First-principles data

Calculations on Ca2Ta2O6F (space group Fd-3m, No. 227) with r2SCAN meta-GGA yield an ε_2 at 0.5 eV excluding the intraband (Drude) term of 8.4, an ε_2 at 0.75 eV excluding the intraband (Drude) term of 5.4, an ε_2 at 1 eV excluding the intraband (Drude) term of 0.38, an ε_2 at 1.25 eV excluding the intraband (Drude) term of 0.14, an ε_2 at 1.5 eV excluding the intraband (Drude) term of 0.16 and an ε_2 at 2 eV excluding the intraband (Drude) term of 0.23. Calculations on KNa2CuF8 (space group P-1, No. 2) with r2SCAN meta-GGA yield a total magnetic moment per atom of 0.00 μB per atom. Calculations on InO2H (space group Pnnm, No. 58) with r2SCAN meta-GGA yield a VB1–VB2 splitting of 0.00 eV. Calculations on Sr2RhC2 (space group P-3m1, No. 164) with r2SCAN meta-GGA yield an ε_2 at 0.5 eV excluding the intraband (Drude) term of 7.4, an ε_2 at 0.75 eV excluding the intraband (Drude) term of 11, an ε_2 at 1 eV excluding the intraband (Drude) term of 12, an ε_2 at 1.25 eV excluding the intraband (Drude) term of 4.8, an ε_2 at 1.5 eV excluding the intraband (Drude) term of 5.9 and an ε_2 at 2 eV excluding the intraband (Drude) term of 7.2.